Calculated properties

hybrid DFT (HSE06) predicts that O_i defect in amorphous In-Ga-Zn oxide, cation ratio In:Ga:Zn = 3:1:1 (mean over 4 sites with 2 In + 1 Ga around the defect's anion, Fermi level at the conduction band minimum, against ½O2) (remark: a learned potential made the glass; not checked against measurements, and a related check on crystals missed) has a formation energy (charge -2) of -0.65 eV.
rev-vdW-DF2 gives the CHCHO adsorbate on Rh(211) (remark: this method missed its lab check) a formation energy (against CH4(g), H2O(g) and H2(g)) of 1.97 eV.